With r²SCAN, we obtain for a Bi-for-Ru substitution in Ruddlesden–Popper bilayer strontium ruthenate (Ccce) (1 in 8) a N(E) within ~0.4 eV of EF of 0.236 states/eV per atom, a spin polarization near the Fermi level of -74.58 %, a net magnetic moment of the simulation cell (spin only) of 13.14 μ_B and a maximum local spin moment of 1.294 μ_B.

With r²SCAN, we obtain for SnAu2Sb (11-20) (R-3m) (8.1 Å film) a γ_surf of 0.65 J/m^2.